bare TiN(100), reaction Ru(chd)(CO)3 → Ru(chd)(CO)2* + CO* (Ru(chd)(CO)3 = tricarbonyl(1,3-cyclohexadiene)ruthenium) at a full inhibitor layer of trimethoxy(propyl)silane (bound by Si(nPr)(OMe)3 → SiC5H13O2* + CH3O*; 1.7 per nm²), less one molecule per cell,, 1.78 nm² cell, gas at 10 Pa by transition-state theory on r2SCAN+rVV10 (remark: not checked against measurements; with estimated vibrations) → Ea(from adsorbed state, 250 °C) in the Arrhenius rate law 0.75 eV, log10 of the first-order pre-exponential factor for reaction of the adsorbed species in s⁻¹ at 250 °C 13.1, log10(k/s⁻¹) from the adsorbed state at 250 °C 5.9, log10 of the rate constant of the reverse reaction in s⁻¹ at 250 °C 8.1, log₁₀ of the forward reaction rate per surface site (s⁻¹) at 250 °C, back reaction ignored 0.7
hydroxyl-covered hexagonal La₂O₃(0001) (OH coverage 10.0 nm⁻²), reaction O-H* + HfCl4 → O-HfCl3* + HCl at a full inhibitor layer of butanethiol (bound by BuSH + OH* → C4H9S* + H2O; 5.8 per nm²), 1.20 nm² cell, gas at 10 Pa by transition-state theory on optB88-vdW//r2SCAN+rVV10 (remark: not checked against measurements; a higher saddle may lie on the way; from a constrained structure, not a true saddle; other bonds change too; the slab has a lower form; the surface has many forms, and lower ones may exist; with estimated vibrations) → Ea(from adsorbed state, 250 °C) in the Arrhenius rate law 2.24 eV, log10(k/s⁻¹) from the adsorbed state at 250 °C -9.3, log10 of the reaction probability at 250 °C -22.3
α-cristobalite SiO2(101) with 4.9 OCH3 per nm², reaction OMe* + MoOCl4 → MoOCl4(OMe)* (bound by one of its O in the place of that OMe), 1.63 nm² cell, gas at 10 Pa by transition-state theory on HSE06-D3(BJ)//r2SCAN+rVV10 (remark: r2SCAN+rVV10 missed its lab check on sticking probabilities; an unconfirmed saddle; with estimated vibrations) → Ea(from adsorbed state, 250 °C) in the Arrhenius rate law 1.38 eV, log10(k/s⁻¹) from the adsorbed state at 250 °C -1.5, log10 of the rate constant of the reverse reaction in s⁻¹ at 250 °C 2.4, log₁₀ of the forward reaction rate per surface site (s⁻¹) at 250 °C, back reaction ignored -8.5
bare Ru(0001), reaction Ru(acac)2(CO)2 → Ru(acac)2(CO)* + CO* (Ru(acac)2(CO)2 = bis(acetylacetonato)dicarbonylruthenium) at a full inhibitor layer of butanethiol (bound by BuSH → C4H9S* + ½ H2; 5.7 per nm²), 1.57 nm² cell, gas at 10 Pa by transition-state theory on optB88-vdW//r2SCAN+rVV10 (remark: not checked against measurements; a surface atom is drawn up, over an unknown barrier; from a constrained structure, not a true saddle; with estimated vibrations) → Ea(from adsorbed state, 250 °C) in the Arrhenius rate law 5.47 eV, log10(k/s⁻¹) from the adsorbed state at 250 °C -41.3, log10 of the reaction probability at 250 °C -53.2
clean a-HfO₂ surface, reaction Ru(tmm)(CO)3 → Ru(tmm)(CO)2* + CO (Ru(tmm)(CO)3 = tricarbonyl(trimethylenemethane)ruthenium) at a full inhibitor layer of aniline (bound by aniline → C6H6N* + H*; 1.7 per nm²), 1.19 nm² cell, gas at 10 Pa by transition-state theory on optB88-vdW//r2SCAN+rVV10 (remark: not checked against measurements; an unconfirmed saddle; one patch of a glass that a learned potential made; with estimated vibrations) → Ea(from adsorbed state, 250 °C) in the Arrhenius rate law 1.85 eV, log10(k/s⁻¹) from the adsorbed state at 250 °C -5.2, log10 of the rate constant of the reverse reaction in s⁻¹ at 250 °C 7.1, log10 of the reaction probability at 250 °C -14.9
bare (110) face of tungsten, reaction [C6H5N]H* + HfCp(OMe)3 → [C6H5N]Hf(C5H5)(OMe)2* + MeOH (HfCp(OMe)3 = (cyclopentadienyl)trimethoxohafnium) at a full inhibitor layer of aniline (bound by aniline → C6H6N* + ½ H2; 2.7 per nm²), 1.48 nm² cell, gas at 10 Pa by transition-state theory on r2SCAN+rVV10 (remark: not checked against measurements; with estimated vibrations) → Ea(from adsorbed state, 250 °C) in the Arrhenius rate law 0.67 eV, log10 of the first-order pre-exponential factor for reaction of the adsorbed species in s⁻¹ at 250 °C 7.1, log10(k/s⁻¹) from the adsorbed state at 250 °C 0.6, log10 of the rate constant of the reverse reaction in s⁻¹ at 250 °C 10.8, log10 of the reaction probability at 250 °C -10.0
bare (111) face of copper, reaction HfCp(OMe)3 → C8H13HfO3* + H* (by C-H scission; HfCp(OMe)3 = (cyclopentadienyl)trimethoxohafnium), 0.88 nm² cell, gas at 10 Pa by transition-state theory on r2SCAN+rVV10 (remark: this method missed its lab check on sticking probabilities; crowded by its periodic images) → Ea(from adsorbed state, 250 °C) in the Arrhenius rate law 1.00 eV, log10 of the first-order pre-exponential factor for reaction of the adsorbed species in s⁻¹ at 250 °C 12.9, log10(k/s⁻¹) from the adsorbed state at 250 °C 3.3, log10 of the rate constant of the reverse reaction in s⁻¹ at 250 °C 3.4, log10 of the reaction probability at 250 °C -4.7
a-Si₃N₄ with an areal density of 4.3 per nm² for NH₂ and 4.3 per nm² for NH, reaction [C2H3O2]* + MoCp2H2 → H* + [C2H3O2]MoH(C5H5)2 (MoCp2H2 = bis(cyclopentadienyl)dihydridomolybdenum) at a full inhibitor layer of acetic acid (bound by AcOH + NH2* → C2H3O2* + NH3; 4.3 per nm²), less one molecule per cell,, 1.16 nm² cell, gas at 10 Pa by transition-state theory on ωB97M-V//r2SCAN+rVV10 (remark: not checked against measurements; a higher saddle may lie on the way; an unconfirmed saddle; its edge-sharing tetrahedra may be unusually reactive; one patch of a glass that a learned potential made; the slab has a lower form; with estimated vibrations) → Ea(from adsorbed state, 250 °C) in the Arrhenius rate law 3.13 eV, log10(k/s⁻¹) from the adsorbed state at 250 °C -18.6, log10 of the rate constant of the reverse reaction in s⁻¹ at 250 °C -4.6, log10 of the reaction probability at 250 °C -27.0